{"formula": "the reaction MoCl4* + SiI3* → MoCl3* + SiClI3* on Si-terminated hexagonal MoSi2(10-11)", "xc": "harmonic transition-state theory on rev-vdW-DF2", "remark": "this method missed its lab check on barriers; the surface itself rearranges; a lower path, on which other bonds change too, may exist", "base-10 logarithm of the per-site reverse rate constant in s⁻¹ at 300 °C and unit coverages": 2.2}
{"formula": "V_Al near the Si3N4/Al0.25Ga0.75N interface on the polar faces of Al0.25Ga0.75N", "case": "d = 5.8 Å from interface 1 on the Al0.25Ga0.75N side, metal-polar Al0.25Ga0.75N (0001) contacting Si3N4, 4×N coordination", "xc": "HSE06 hybrid DFT", "remark": "one site in one model; this method missed its lab check", "0/-1 CTL relative to the Al0.25Ga0.75N VBM [eV]": 1.57, "conduction band minimum of Al0.25Ga0.75N minus the (0/-1) charge transition level [eV]": 2.15, "trap energy ET − EV for the 0/-1 transition, with respect to the a-Si3N4 valence band [eV]": 0.74, "(0/-1) charge transition level below the CBM of amorphous Si3N4 [eV]": 3.70, "-1/-2 CTL relative to the Al0.25Ga0.75N VBM [eV]": 1.65, "conduction band minimum of Al0.25Ga0.75N minus the (-1/-2) charge transition level [eV]": 2.07}
{"formula": "unsupported (0001)-oriented slab of 4 cation layers from the P-3m1 hexagonal polymorph of La2O3", "case": "indexing cell 3.9 × 3.9 × 6.1 Å, surface cell 2×2, H2O coverage per face: 1 per 53 Å²", "xc": "r²SCAN+rVV10", "remark": "not checked against measurements; it may have no barrier to the lower form; only metastable", "cation Bader charge averaged over cation layer 1 on both sides (layer 1 = outermost) [e]": 2.09, "cation Bader charge averaged over cation layer 2 on both sides (layer 1 = outermost) [e]": 2.08}
{"formula": "single Si vacancy in the near-interface region of HfO2 on (001)-oriented Si", "case": "3.0 Å into the Si from interface 2, the lower (001) face of Si against HfO2, at a site bonded to 4 Si", "xc": "HSE06 hybrid DFT", "remark": "one site in one model; a broken-symmetry spin state; this method missed its lab check", "defect level (0/-1) above EV of silicon [eV]": 0.74, "CTL (0/-1) depth below the Si CBM [eV]": 0.39, "trap energy ET − EV for the 0/-1 transition, with respect to the a-HfO2 valence band [eV]": 3.57, "(0/-1) charge transition level below the CBM of amorphous HfO2 [eV]": 1.98}